Calculated properties

Formula  Method  Result
isolated O adatom on W(211)  PBEsol  nearest-neighbor W distance at the saddle point of the minimum-barrier hop 1.74 angstrom; transition-state height above the clean surface's topmost atom, for the lowest-barrier hop 1.92 angstrom; Bader charge at the saddle point of the lowest-barrier hop -0.90 e; adatom local spin magnetic moment, magnitude, by Hirshfeld analysis at the saddle of the minimum-barrier hop 0.00 Bohr magnetons
lone Sb adatom on W-terminated WC(0001) with nothing else adsorbed  r2SCAN+rVV10  shortest adatom–W bond length at the global-minimum site 2.68 angstrom; h_ad at the global-minimum site (zero at the clean surface's outermost atom) 2.21 angstrom; net Bader charge at the lowest-energy adsorption site -0.34 e; abs(m_s) of the adatom from Hirshfeld partitioning, lowest-energy adsorption site 0.00 Bohr magnetons